Within r2SCAN meta-GGA, an O atom (bonded to 3 Ga and 1 Zn; 3.48 Å from the defect) at interstitial H (charge +1; as a hydroxyl; nearest metals Zn at 2.3 Å, Zn at 2.4 Å, Ga at 2.5 Å, Zn at 2.8 Å and Zn at 3.0 Å) in a-GaZnO (Ga:Zn = 1:2) (remark: such values missed their lab check; a learned potential made the glass) is found to have a ¹⁷O QCC (C_Q) of 2.40 MHz and an EFG tensor asymmetry of 0.12.